DFT results

Calculations on CoCN$_{2}$ (space group P6$_{3}$/mmc, No. 194) (-2% (0001) biaxial strain) with DFT-PBEsol (remark: without LO-TO splitting) yield a maximum zone-center phonon frequency (no LO-TO splitting) of 1932 1/cm.